Computed values

With r2SCAN+D3(BJ), we obtain for a nanosheet of PtZrS2Se2 (#6) (1 layer) an avg. NN distance rNN of 2.479 Å, a thickness between the outermost atoms of 3.129 Å, a cell length a of 3.664 Å and a unit-cell parameter b of 6.076 Å.

With rev-vdW-DF2, we obtain for a nanosheet of SnCuO2 (#99) (2 layers) an avg. NN distance rNN of 2.021 Å, a thickness between the outermost atoms of 6.045 Å and an average interlayer distance d of 4.477 Å.

Calculations on a v_W× center (next to 3 Ge and 7 Si) in W4GeSi7 (#38) (36-atom cell) with PBEsol yield a mean density of states in a window of roughly ±0.4 eV centred on EF of 0.143 states/eV per atom.

With vdW-DF-cx, we obtain for a slab cut parallel to the (10-11) plane of Zn2CaSb2 (about 14 Å thick, with Cd for the outermost Zn) an ionization energy of 3.90 eV.

Calculations on a slab cut parallel to the (10-10) plane of CrPdSb2 (about 7 Å thick) with PBE yield a mean density of states in a window of roughly ±0.2 eV centred on EF of 0.543 states/eV per atom, a near-EF spin polarization of 34.73 % and a largest local magnetic moment (spin contribution) of 3.057 Bohr magnetons.

Calculations on Si5Ge2Sn3 (#8) with MACE-MPA-0 (machine-learned potential) yield a formation energy of 0.10 eV atom⁻¹.

With PBEsol, we obtain for a v_Mo× center (site 1 of 2) in Mo3W2 (#12) (25-atom cell) a mean density of states in a window of roughly ±0.4 eV centred on EF of 0.579 states/eV per atom.

With PBEsol, we obtain for a (11-20) film of Sr2NF (about 8 Å thick ({110} on the underlying cubic axes), with Br for the outermost F) an ionization energy of 2.85 eV.